Crystal; Symmetry; Case; Method; Remark; Result; measured
SnReS2Se2; P3m1; -; r2SCAN meta-GGA; doubtful: it includes the strain energy of another functional's geometry; E_form -0.14 eV/atom; -
IrPt; R-3m; -; r2SCAN meta-GGA; -; "cell length a 2.767 Å; c lattice constant 13.38 Å; volumetric mass density 21.74 g/cm^3; mean nearest-neighbour distance 2.744 Å; distance from iridium to the closest atom in its first coordination shell 2.744 Å; distance from Ir to its farthest first-shell neighbor 2.767 Å"; -
InYAl2N4; Cm; -; DFT (PBEsol); -; ⟨d⟩ from the Y site to its 4 NNs 2.179 Å; -
YZn3C2; P6/mmm; -; revPBE; -; density of states N(E) averaged over approximately EF ± 0.2 eV 0.416 states/eV per atom; -
SnS2; I-42d; +1.2% biaxial strain in the (001) plane; HSE06@PBE; -; calculated bandgap energy 2.87 eV; unstrained SnS2 (P-3m1): band gap = 2.2 eV (298 K, direct)
Sb2S3; -; freestanding sheet; PET-OMAD-S+D3(BJ) (machine-learned potential); -; in-plane ⟨Y2D⟩ 51.47 N/m; -
SrHfO3; Cmcm; +1% uniaxial strain along [100]; DFT (PBE); -; electron effective mass 0.58 m₀; -
Hf2Ti2C3N; R-3m; [0001] axis strained uniaxially by +3%; DFT (PBE); -; "cell length a 3.161 Å; c lattice constant 31.71 Å; volumetric mass density 9.127 g/cm^3; mean nearest-neighbour distance 2.235 Å; distance from hafnium to the closest atom in its first coordination shell 2.236 Å; distance from Hf to its farthest first-shell neighbor 2.323 Å"; -